First-principles data

HfZrO4 (space group Pc), Mg incorporated on the Hf sublattice neighboring an interstitial H atom, M_tot = 0 μ_B at q = +1, M_tot = 1 μ_B at q = 0
functional: r2SCAN meta-GGA
remark: one charge is never the lowest (negative U); one vibration describes it poorly; from an extrapolated curve; such values missed their lab check
Huang–Rhys factor for lattice relaxation after the charge-state change 0 → +1, evaluated in charge state +1: 30
Huang–Rhys factor for lattice relaxation after the charge-state change +1 → 0, evaluated in charge state 0: 120

alpha-quartz SiO2, C incorporated on the Si sublattice neighboring an interstitial H atom, spin magnetic moments of 0 and 1 μB in charge states +1 and 0, respectively, metastable in charge state +1
functional: HSE06 hybrid DFT
remark: it has rearranged away from the named sites; one charge is never the lowest (negative U); one vibration describes it poorly; such values missed their lab check
Huang–Rhys factor for lattice relaxation after the charge-state change 0 → +1, evaluated in charge state +1: 37
1D effective phonon energy ħΩ, charge +1, +1/0 CCD: 70 meV
Huang–Rhys factor for lattice relaxation after the charge-state change +1 → 0, evaluated in charge state 0: 26
1D effective phonon energy ħΩ, charge 0, +1/0 CCD: 74 meV
emission FWHM at 0 K for electron capture in charge state +1: 0.56 eV
luminescence band width at 0 K for capture of a hole by the defect with charge 0: 0.86 eV